Simulation summary

Task: estimate the RPBE//rev-vdW-DF2 result for the reaction Al(Me-amd)(CH3)2* → Al(CH3)2* + Me-amd* on Al/Cu-terminated θ-CuAl2(101) (Me-amd: N,N'-dimethylacetamidinate) (remark: this method puts whole depositions too far uphill).
Answer: reaction energy with each species adsorbed separately -0.06 eV

Q: What does DFT-HSE06 give for a vacancy on the oxygen sublattice paired with lanthanum incorporated on the zirconium sublattice in monoclinic zirconia (charge -2, spin 1/2, on the O site with 3 Zr at a mean 2.09 Å, about C1 symmetry, nucleus: La with 7 O at 2.26 to 3.16 Å, part of the defect, 3.57 Å from the atom with the most spin) (remark: hardly checked against measurements for such a metal; the isotropic part lacks core polarization)?
A: The smallest-magnitude principal value of the ¹³⁹La hyperfine tensor is 1.77 MHz, the lanthanum-139 principal hyperfine constant A2 (second largest in magnitude) is -3.51 MHz and the eigenvalue of the ¹³⁹La hyperfine interaction tensor with the largest absolute value is 15.6 MHz.

Task: estimate the LAK on r²SCAN geometries result for a Zn atom (bonded to 4 O; to 3 O without the defect; 3.71 Å from the defect) at an O vacancy (charge 0; the missing O was bonded to 2 Ga and 1 Zn; nearest metals Ga at 1.6 Å, Zn at 1.8 Å, Ga at 2.3 Å, Ga at 2.5 Å and Zn at 3.4 Å) in amorphous gallium zinc oxide with an atomic Ga:Zn ratio of 2:1 (remark: such values missed their lab check; a learned potential made the glass).
Answer: C_Q(⁶⁷Zn) 30.8 MHz

Task: estimate the DFT-HSE06 result for lithium incorporated on the zinc sublattice paired with silver incorporated on the zinc sublattice in wurtzite zinc oxide in P6_3mc (charge -1, spin 1/2, about Cs symmetry, nucleus: O with 3 Zn at 1.94 to 1.95 Å and 1 Ag at 2.31 Å, 2.31 Å from the atom with the most spin, mean of 2 alike).
Answer: smallest-magnitude principal value of the ¹⁷O hyperfine tensor -9.18 MHz, oxygen-17 hyperfine interaction tensor eigenvalue with the middle absolute value -9.26 MHz, principal component of A(¹⁷O) with the largest absolute value -49.9 MHz and core contribution to the ¹⁷O Fermi contact term 11.4 MHz

Task: estimate the DFT-PBEsol result for a single Y adatom on bare GaN(10-10) (remark: the same calculation in r2SCAN+rVV10 missed its lab check on metal adatoms; the adatom is metastable, as it's lower once it enters or rearranges the surface).
Answer: energy of adsorption from the free atom (negative for stable adsorption) -5.084 eV

Q: What does rev-vdW-DF2 give for HCOOH* dissociation to HCOO* + H* on PF3/Rh(111) with 3.0 PF3 species/nm² (simulation cell of 1.01 nm² in the surface plane) (remark: not checked against measurements)?
A: The reaction energy with each species adsorbed separately is -0.59 eV.

Task: estimate the result of a collision-limit estimate on ωB97M(2)//PBE0-D3(BJ) for the gas-phase reaction Ta(GeH3)Cl4 → TaCl4 + GeH3 (remark: not checked against measurements).
Answer: upper-limit estimate of log10(k∞ / s⁻¹) at T = 200 °C -2.0 and upper-limit estimate of log10(k∞ / s⁻¹) at T = 300 °C 1.4

Q: What does B3LYP-D4/C-PCM with 12 explicit outer waters give for [TiCl(OH)(H2O)4]⁺ in aqueous solution (octahedral structure, 2S + 1 = 2)?
A: The mean distance from titanium to the coordinated chlorine atoms is 2.492 Å, the mean Ti–OH bond distance is 1.856 Å, the mean Ti–O(aqua) distance is 2.145 Å, the number of solute–H···OH₂ hydrogen bonds to the outer waters is 8 and the total number of HBs accepted from the outer solvating waters is 3.